Computed values

Crystal & Space group & Method & Heat of formation [eV atom⁻¹] \\
\hline
YRh2Ga3 & P6/mmm & AM05 & -0.76 \\